With HSE06, we obtain for the (10-10) surface plane of AuIn [P63/mmc] (slab thickness = 11.2 Å) an electronic DOS in a window of about ±0.2 eV centered on the Fermi energy of 0.331 states/eV per atom.
With rev-vdW-DF2, we obtain for Sc2RuNi [Fm-3m] an electronic DOS in a window of about ±0.2 eV centered on the Fermi energy of 0.448 states/eV per atom and an average electron speed at the Fermi level of 4.232 10⁵ m/s.